Computed values

compound & symmetry & method & result \\
\hline
VO(AsO4) & P4/n & HSE06, intrinsic part, bands filled at 300 K & HSE06 SHC 1 ħ/e S/cm; SHC for spin along the spin-current direction (HSE06) 0 ħ/e S/cm \\
NaAgAu2Ti2O6 & C2/m & r2SCAN meta-GGA & B0 126 GPa \\
Rh6Au2Zn6Te & P-4m2 & r2SCAN meta-GGA & cell volume per atom 15.2 Å³/atom \\
In3AlN4 & P3m1 & r2SCAN meta-GGA & density ρ 6.22 g/cc; cohesive energy per atom 4.12 eV atom⁻¹ \\
BaCaCdGa2GeO8 & P3 & r2SCAN meta-GGA & total magnetic moment per atom 0.00 Bohr magnetons per atom \\
Y2SeS2 & C2/c & r²SCAN+rVV10 & B0 74 GPa \\
PdThSe2 & P21/c & r2SCAN meta-GGA & density ρ 9.11 g/cc; decomposition energy (negative if stable) 31 meV per atom; cohesive energy per atom 5.29 eV atom⁻¹ \\
SrWN2 & P63/mmc & HSE06 hybrid DFT & computed direct band gap 1.77 eV; computed fundamental gap including spin–orbit effects 0.33 eV \\